rhombohedral SrYTiB2O7 in R3
functional: revTPSS
remark: doubtful: it includes the strain energy of another functional's geometry
mixing energy relative to SrTi2B2O7 and SrY2B2O7 in the R32 structure: 10.40 meV/atom